Formula	Case	Method	Remark	Result
clean Cu(100) single-crystal surface	ordered monolayer of the phosphonic acid C12H27O3P (R-PO(OH)2 → RPO3* + H2, R = dodecyl), 4.51 molecules per nm², 2 per cell	BEEF-vdW on rev-vdW-DF2 geometries	this kind of calculation missed its lab check; such changes were mostly too negative	coating-induced work function change 0.22 eV
unfunctionalized Cu2O(111)	ordered monolayer of the sulfonic acid C6H6O3S (R-SO3H → RSO3* + H*, R = phenyl, H* on a surface anion), 3.23 molecules per nm², 1 per cell	rev-vdW-DF2	this kind of calculation missed its lab check; such changes were mostly too negative; a non-stoichiometric surface may be more stable; includes a rearrangement of the surface	work function change upon coating (vacuum level shift, no band bending) -1.01 eV
clean monoclinic HfO2(-111)	ordered monolayer of the phosphonic acid C6H7O3P (R-PO(OH)2 → RPO3H* + H*, R = phenyl, H* on a surface anion), 4.58 molecules per nm², 2 per cell	r2SCAN+rVV10 on rev-vdW-DF2 geometries	this kind of calculation missed its lab check; such changes were mostly too negative; a proton has passed between the heads, so the equation gives their average form	work function change upon coating (vacuum level shift, no band bending) -1.54 eV
clean Co(0001) single-crystal surface	ordered monolayer of the alkyne C10H18 (R-C≡CH → RCC* + ½ H2, R = octyl), 5.44 molecules per nm², 2 per cell	r2SCAN+rVV10 on rev-vdW-DF2 geometries	this kind of calculation missed its lab check; such changes were mostly too negative	coating-induced work function change -1.50 eV
clean W(110) single-crystal surface	ordered monolayer of the thiol C8H18S (R-SH → RS* + ½ H2, R = octyl), 4.72 molecules per nm², 1 per cell	rev-vdW-DF2	this kind of calculation missed its lab check; such changes were mostly too negative	coating-induced work function change -2.06 eV
Al2O3(0001) (α phase, clean surface)	ordered monolayer of the carboxylic acid C12H24O2 (R-COOH → RCOO* + H*, R = undecyl, H* on a surface anion), 5.11 molecules per nm², 1 per cell	optB88-vdW on rev-vdW-DF2 geometries	this kind of calculation missed its lab check; such changes were mostly too negative	work function change upon coating (vacuum level shift, no band bending) -0.38 eV
α-quartz SiO2(0001) with 9.7 geminal silanols per nm²	ordered monolayer of the aminosilane C15H35NOSi (O-H* + R-SiMe2(NMe2) → O-SiMe2R* + HNMe2, R = 11-hydroxyundecyl), 2.44 molecules per nm², 2 per cell	optB88-vdW on rev-vdW-DF2 geometries	this kind of calculation missed its lab check; such changes were mostly too negative	work function change upon coating (vacuum level shift, no band bending) -1.26 eV
clean monoclinic ZrO2(-111)	ordered monolayer of the amine C18H39N (R-NH2 → RNH2*, R = octadecyl), 4.51 molecules per nm², 2 per cell	optB88-vdW on rev-vdW-DF2 geometries	this kind of calculation missed its lab check; such changes were mostly too negative	work function change upon coating (vacuum level shift, no band bending) -2.46 eV